Simulation summary

* IrB (space group #194): HSEsol (remark: without LO-TO splitting) highest optical phonon frequency at Γ 690 cm^-1